Computed values

cyclo[CH2CH2CH2CHCH2CH2CHCH] adsorbed on Al-terminated θ-CuAl2(001) by rev-vdW-DF2 -> shortest adsorbate-to-substrate C–Al bond distance 2.04 angstrom, longest C–C bond in the adsorbed species 1.55 angstrom
the gas-phase reaction TiBr4 + SiH4 → TiHBr3 + SiH3Br by transition-state theory on CCSD(T)//PBE0-D3(BJ) (remark: not checked against measurements) -> log10 of the pseudo-first-order rate constant in s⁻¹ at 100 Pa of co-reactant and 200 °C -10.2, log10 of the pseudo-first-order rate constant in s⁻¹ at 100 Pa of co-reactant and 300 °C -7.8, log10 of the pseudo-first-order rate constant in s⁻¹ at 100 Pa of co-reactant and 400 °C -6.1
tetragonal (P42/nmc) HfO2 with Ta on 12.5% of the cation sites and N on 6.25% of the anion sites, stress-free, one quasi-random Hf28Ta4O60N4 cell by DFT-LDA (remark: the same calculation in r2SCAN+rVV10 missed its lab check; the tetragonal cell is distorted, and is tetragonal only on average) -> energy difference from the polar Pca2_1 phase, E − E(Pca2_1) 60.8 meV per formula unit
4H-SiC in P6₃mc, No. 186, (P_{Si} + N_{C}) complex, most stable configuration of each charge state by HSE06 hybrid DFT (remark: the pair may not be bound; not checked against measurements) -> defect level E(+2/0) − Ev, hydrostatic strain with ΔV/V₀ = -1.5% 2.104 eV, defect level E(+2/0) − Ev, hydrostatic strain with ΔV/V₀ = +1.5% 1.992 eV, defect level E(+2/0) − Ev, (001) biaxial strain of -2% 2.129 eV, defect level E(+2/0) − Ev, (001) biaxial strain of +2% 1.771 eV, defect level E(+2/0) − Ev in the most stable orientation, uniaxially stressed along [100] to -1% strain 1.977 eV, defect level E(+2/0) − Ev in the most stable orientation, uniaxially stressed along [100] to +1% strain 1.957 eV
fcc Cu(111) / Os2Al3-type Os2Al3(110) junction, layers listed bottom to top, 12:2 commensurate supercell, up to 2.3% strain, close-packed directions misaligned by 12° between successive crystals by DFT (PBEsol) (remark: the same calculation in r2SCAN missed its lab check; an idealized interface) -> adhesion work of Os₂Al₃ atop Cu 3.32 J m-2
Si-doped antipolar orthorhombic Pbca HfO₂ with 6.25% of the cation sites occupied by Si, lattice-matched to the polar phase's (111) plane under -3% biaxial strain, own minimum-energy orientation, cation disorder from a single Hf₃₀Si₂O₆₄ SQS by r2SCAN meta-GGA (remark: not checked against measurements) -> minimum pseudocubic lattice parameter 4.953 angstrom, intermediate pseudocubic lattice parameter 5.008 angstrom, longest cell edge in the pseudocubic setting 5.168 angstrom
α-GaN, Liᵢ, charge +1, defect conc. 1E20 cm-3, w/o free-carrier scattering by HSE06 (partly with r2SCAN force constants) + T-matrix and Boltzmann transport (remark: the same calculation in r2SCAN missed its lab check on dopants that give free carriers; the defect's scattering is probably a little low) -> κL (⊥ c, 300 K) 165 W/m-K, κph(300 K) along c 160 W/m-K
α-Si₃N₄, Nb_{Si}, Wyckoff 6c, CN = 4 (N), d_avg = 1.74 Å by HSE06 hybrid DFT (remark: this method missed its lab check on levels) -> zero-phonon line for electron capture in charge state +1 3.27 eV, reorganization energy for electron capture by the q = +1 defect 0.69 eV, mean phonon energy Eph for capture of an electron by the +1 charge state 114 meV, lower bound on the electron–phonon coupling strength (Huang–Rhys S) for electron capture at defect charge +1 6.0, classical electron capture barrier for charge state +1 2.41 eV, peak emission energy Eem for electron capture at charge +1 (if radiative) 2.58 eV
α-cristobalite SiO2(101) with 4.9 F per nm², etch step (*O)3SiF + Cl(g) → (*O)2SiClF + *O• (Cl• breaking the Si-O back bond, from the Si side), 1.63 nm² cell by r2SCAN+rVV10 -> vibrational zero-point correction to ΔE‡ with respect to the pre-reaction adsorption complex -0.05 eV
protonation of adsorbed acac by H₂O₂* to form Hacac* and OOH* on Rh(111), Hacac: acetylacetone (enol), acac: acetylacetonate by optB88-vdW//rev-vdW-DF2 (remark: not checked against measurements; a bond is so stretched that an adsorbate may be little more than its pieces) -> energy change of the surface reaction, each species adsorbed on its own -0.13 eV
gas-phase reaction Hf(OMe)3(SH) → Hf(OMe)3 + SH by a collision-limit estimate on CCSD(T)//PBE0-D3(BJ) (remark: not checked against measurements) -> log10 of the upper limit to the high-pressure-limit rate constant (s⁻¹) at 200 °C -24.6, log10 of the upper limit to the high-pressure-limit rate constant (s⁻¹) at 300 °C -17.0, log10 of the upper limit to the high-pressure-limit rate constant (s⁻¹) at 400 °C -11.6
free-standing brookite TiO₂(100) slab with 6 cation layers, indexed with a = 9.2 Å, b = 5.4 Å, c = 5.1 Å, clean slab biaxially strained by +2% by HSE06 on r2SCAN+rVV10 geometries (remark: not checked against measurements) -> surface energy per unit area (mean of both faces, relative to the equally strained crystal) 0.81 J m-2, absolute vacuum-level difference between the two surfaces 0.00 eV
intermediate in the aqueous cleavage of the Si-Cl bond of SiH(SiH3)2-Cl (a cluster model of silicon after a halogen's etch) by HF2⁻, 3 further explicit waters, etchant at 1 mol/L, associative path; at this point: adduct by B3LYP-D4/C-PCM -> r(Si–Cl_leaving) 2.592 angstrom, Si–F bond distance (new bond) 1.760 angstrom, angle of the new bond relative to the bond to the leaving group 179 °
gaseous InMe(NMe2)2, name: bis(dimethylamido)(methyl)indium by ωB97M-V//ωB97X-D3(BJ) -> positive-ion energy change on relaxing from the neutral's geometry -0.49 eV
amorphous InGaZnO_x (In/Ga/Zn molar ratio 1/1/4), Zn atom (bonded to 4 O; 3.08 Å from the defect) at an O vacancy (charge +2; the missing O was bonded to 2 Ga and 1 Zn; nearest metals Zn at 2.6 Å, Ga at 3.0 Å, Zn at 3.1 Å, Ga at 3.1 Å and In at 3.1 Å) by LAK on r2SCAN geometries (remark: such values missed their lab check; a learned potential made the glass; includes a lasting rearrangement of the glass; the sign means little, as η is near 1) -> ⁶⁷Zn quadrupole coupling constant (C_Q) 16.7 MHz
hexagonal CdSe, Hᵢ by r2SCAN+rVV10 with HSE06 band edges -> maximum stable charge state 1 e